Simulation summary

[LDA+U] Pb2VO2F5 (space group P-1), Ag substituting for Pb (site 1 of 2), 1 in 8: net spin moment of the cell = 1 μB, largest spin moment on one atom = 0.456 μB
[PBEsol] TiGeO4 (space group Pmmm), N substituting for O (next to 1 Ge and 2 Ti), 1 in 24: net spin moment of the cell = 1 μB, largest spin moment on one atom = 0.592 μB
[BLYP] α-P3N5 (space group C2/c), O substituting for N (site 2 of 3), 1 in 20: net spin moment of the cell = 1 μB, largest spin moment on one atom = 0.252 μB
[PBEsol] LaBrI2 (space group P21/m), neutral I vacancy (site 2 of 2), 32-atom cell: net spin moment of the cell = 0.994 μB, largest spin moment on one atom = 0.155 μB
[r2SCAN] Ca2CrN3 (space group No. 2), calcium-site sodium (Na_Ca) (site 1 of 2), 1-in-12 replacement: net spin moment of the cell = 1 μB, largest spin moment on one atom = 0.408 μB
[r2SCAN] RuIr3Co3 (space group No. 176), neutral missing ruthenium atom (V_Ru), supercell of 28 atoms (remark: doubtful): net spin moment of the cell = 28.15 μB
[HISS] InAl5P3Sb3 (space group No. 156), neutral missing phosphorus atom (V_P) (site 1 of 3), supercell of 48 atoms (remark: doubtful): net spin moment of the cell = 0.500 μB, largest spin moment on one atom = 0.071 μB
[N12-SX] C40 CrSi2 (space group P6222), Co substituting for Si, 1 in 18 (remark: doubtful: the run may have ended in a false, metastable or unconverged electronic or spin state): net spin moment of the cell = 3 μB, largest spin moment on one atom = 1.194 μB
[r2SCAN] K2FeGeTe4 (space group No. 121), neutral missing potassium atom (V_K), supercell of 32 atoms: net spin moment of the cell = 17 μB, largest spin moment on one atom = 3.578 μB
[PBEsol] SnSi2N4 (space group No. 9), nitrogen-site carbon (C_N) (site 2 of 4), 1-in-16 replacement: net spin moment of the cell = 0.999 μB, largest spin moment on one atom = 0.345 μB
[r²SCAN+rVV10] Cu3P2O8 (space group R3), neutral P vacancy (site 1 of 2), 26-atom cell (remark: not the ground state): net spin moment of the cell = 7 μB, largest spin moment on one atom = 0.739 μB
[r²SCAN+D3(BJ)] Ca2LaRuO6 (space group No. 7), oxygen-site chlorine (Cl_O) (site 4 of 6), 1-in-24 replacement (remark: not the ground state): net spin moment of the cell = 11 μB, largest spin moment on one atom = 1.788 μB
[rMS-RPBEl] CeSb (space group Fm-3m), Pb substituting for Sb, 1 in 16 (remark: doubtful): net spin moment of the cell = 13.69 μB
[r2SCAN] SrH2O2 (space group Pnma), K substituting for Sr, 1 in 8: net spin moment of the cell = 1 μB, largest spin moment on one atom = 0.108 μB
[LDA] Li2MgCl4 (space group No. 65), magnesium-site antimony (Sb_Mg), 1-in-4 replacement: net spin moment of the cell = 1 μB, largest spin moment on one atom = 0.647 μB
[TASK] NiWO4 (space group No. 13), tungsten-site gadolinium (Gd_W), 1-in-4 replacement (remark: not the ground state; doubtful): net spin moment of the cell = 12.09 μB